Task: estimate the rev-vdW-DF2 result for SiF2N(CH3)2* on TiSi2(131) (C54 phase, Si/Ti termination, cell with a < b < c).
Answer: d(N_ads–Ti_surf), shortest 2.23 Å, shortest Si-Si bond length at the adsorbate/surface interface 2.47 Å, d(Si_ads–Ti_surf), shortest 2.86 Å, d(F_ads–Ti_surf), shortest 2.10 Å, longest C-N bond length in the adsorbate 1.49 Å and adsorbate N–Si bond length 1.85 Å